{"formula": "monoclinic CSi3", "sg": "Pm, No. 6", "xc": "PBEsol", "density of states within about 0.4 eV of the Fermi energy [states/eV per atom]": 0.187}
{"formula": "Pt3Rh", "sg": "Pm-3m", "xc": "PBE", "remark": "doubtful: the average over energy may be far from the value at the Fermi level itself, and can even change the other way", "density of states within about 0.4 eV of the Fermi energy [states/eV per atom]": 1.658}
{"formula": "NbV3O8", "sg": "C2/m", "case": "Ru substituting for Nb, 1 in 4", "xc": "PBEsol", "density of states within about 0.4 eV of the Fermi energy [states/eV per atom]": 0.468, "spin polarization around the Fermi energy [%]": 76.16, "total spin moment ms of the cell [μB]": 12.98, "maximum site-projected spin moment [μB]": 1.012}
{"formula": "trigonal HfTaNbC3", "sg": "P3m1, No. 156", "case": "zirconium substitutional on niobium, site fraction 1/4", "xc": "PBE", "density of states within about 0.4 eV of the Fermi energy [states/eV per atom]": 0.283}
{"formula": "hexagonal TiMo3N4", "sg": "P-6m2, No. 187", "xc": "PW91", "density of states within about 0.4 eV of the Fermi energy [states/eV per atom]": 0.447}
{"formula": "orthorhombic ruthenium diboride (RuB2)", "sg": "Pmmn, No. 59", "xc": "rev-vdW-DF2", "density of states within about 0.4 eV of the Fermi energy [states/eV per atom]": 0.256}
{"formula": "AlB2-type tantalum diboride", "case": "at a (0001) biaxial strain of +0.75%", "xc": "PBEsol", "density of states within about 0.4 eV of the Fermi energy [states/eV per atom]": 0.322}
{"formula": "hexagonal tantalum ditelluride (TaTe2)", "sg": "P6_3/mmc, No. 194", "case": "arsenic substitutional on tellurium, site fraction 1/16", "xc": "LDA", "remark": "doubtful: the cells may differ in a second way, such as a distortion that only some of them made, so their differences needn't come from the stated change", "density of states within about 0.4 eV of the Fermi energy [states/eV per atom]": 0.638}
{"formula": "cubic TiTaRu2", "sg": "Fm-3m, No. 225", "case": "neutral missing tantalum atom, periodic cell with 32 atoms", "xc": "PBE", "remark": "doubtful", "density of states within about 0.4 eV of the Fermi energy [states/eV per atom]": 0.496}
{"formula": "iridium (Ir)", "case": "copper at a substitutional site, site fraction 1/27", "xc": "rSCAN", "density of states within about 0.4 eV of the Fermi energy [states/eV per atom]": 0.959}
{"formula": "orthorhombic ZrTiSi2", "sg": "Pmn2_1, No. 31", "case": "germanium substitutional on silicon (next to 2 Si, 4 Ti and 3 Zr), Ge doping level: 25%", "xc": "PBE", "density of states within about 0.4 eV of the Fermi energy [states/eV per atom]": 0.369}
{"formula": "C49 titanium disilicide", "sg": "Cmcm, No. 63", "case": "gallium substitutional on silicon (8-fold site), +1.5% equibiaxial strain parallel to (010), Ga doping level 12.5%", "xc": "r2SCAN", "density of states within about 0.4 eV of the Fermi energy [states/eV per atom]": 0.276}
{"formula": "orthorhombic Ni2AlBi", "sg": "Pmn2_1, No. 31", "xc": "WC", "density of states within about 0.4 eV of the Fermi energy [states/eV per atom]": 0.499}
{"formula": "Zr3ScN4", "sg": "Pm-3m", "case": "O substituting for N (next to 2 Sc and 4 Zr), 1 in 16", "xc": "RPBE", "density of states within about 0.4 eV of the Fermi energy [states/eV per atom]": 0.306}
{"formula": "trigonal Cu2Al3", "sg": "P-3m1, No. 164", "case": "neutral missing aluminum atom (6-fold site), periodic cell with 45 atoms", "xc": "r2SCAN+D3(BJ)", "density of states within about 0.4 eV of the Fermi energy [states/eV per atom]": 0.224}
{"formula": "orthorhombic Ru3Ir5", "sg": "Amm2, No. 38", "xc": "r2SCAN", "density of states within about 0.4 eV of the Fermi energy [states/eV per atom]": 0.988}
{"formula": "rock-salt ThN", "sg": "Fm-3m", "xc": "PBEsol", "density of states within about 0.4 eV of the Fermi energy [states/eV per atom]": 0.441}
{"formula": "monoclinic Sn2Ge3", "sg": "Cm, No. 8", "case": "indium substitutional on tin (next to 1 Ge and 3 Sn), In doping level: 25%", "xc": "r2SCAN+D3(BJ)", "density of states within about 0.4 eV of the Fermi energy [states/eV per atom]": 0.159}
{"formula": "Ti2Al5", "sg": "R-3m", "case": "neutral O interstitial, 28-atom cell", "xc": "PBE", "density of states within about 0.4 eV of the Fermi energy [states/eV per atom]": 0.651}
{"formula": "monoclinic TaTi3C4", "sg": "C2/m, No. 12", "xc": "LDA", "density of states within about 0.4 eV of the Fermi energy [states/eV per atom]": 0.234}
{"formula": "trigonal TaWSSe3", "sg": "P3m1, No. 156", "xc": "PBE", "remark": "doubtful", "density of states within about 0.4 eV of the Fermi energy [states/eV per atom]": 0.376}
{"formula": "MnFe3CoNi11", "sg": "P4/mmm", "xc": "PBEsol", "density of states within about 0.4 eV of the Fermi energy [states/eV per atom]": 0.909, "spin polarization around the Fermi energy [%]": -33.46, "maximum site-projected spin moment [μB]": 2.860}
{"formula": "RuBr3", "sg": "P63/mcm", "case": "S substituting for Br, 1 in 18", "xc": "optB88-vdW", "density of states within about 0.4 eV of the Fermi energy [states/eV per atom]": 0.664}
{"formula": "TaNb2N3", "sg": "P-6m2", "case": "Mo substituting for Ta, 1 in 4", "xc": "LDA", "density of states within about 0.4 eV of the Fermi energy [states/eV per atom]": 0.107}